First-principles data

## MnIn<sub>2</sub>SnO<sub>6</sub> (manganese indium tin oxide) [R3], neutral manganese self-interstitial (Mn<sub>i</sub>), 40-atom supercell
DFT (PBEsol) results
density of states within about 0.4 eV of the Fermi level: 0.075 states/eV per atom
spin polarisation near the Fermi level: -33.03 %
net spin moment of the cell: 24.07 μB
largest spin moment on one atom: 4.146 μB

## In2TeSe [P-6m2]
sX-LDA results
theoretical widest gap near the Fermi level: 0.378 eV
theoretical gap between filled and empty levels: 0.378 eV

## La2Y3LuO9 [P3m1]
DD-RSH-CAM results
theoretical widest gap near the Fermi level: 6.795 eV
theoretical gap between filled and empty levels: 6.795 eV

## YNbSn intermetallic [P4/nmm]
hybrid DFT (HSE06) results
remark: doubtful: it includes the strain energy of another functional's geometry
formation energy: -0.56 eV per atom